Calculated properties

With DFT-r2SCAN, we obtain for Eu2Sc2Ge2O (space group I4/mmm) an atomic volume of 21.5 Å³ per atom.
With r2SCAN+U, we obtain for Na2BaNpF8 (space group I-4m2) an atomic volume of 15.5 Å³ per atom.